DFT results

* GaSb/In0.375Al0.625As0.5625Sb0.4375 on GaSb(001): HSE06 with spin–orbit coupling conduction band offset ΔE_c (positive if lower in the first layer) 0.0253 eV, valence band offset ΔE_v (positive if lower in the second layer) 0.517 eV, computed band gap of the first layer 0.589 eV, computed band gap of the second layer 1.13 eV